DFT (PBEsol) predicts that a neutral In vacancy defect (VIn) in In4CuAg (I422) (supercell of 24 atoms) has a mean outward shift of the defect site's first shell of neighbours of -0.052 Å and a largest shift of a host atom of 0.312 Å.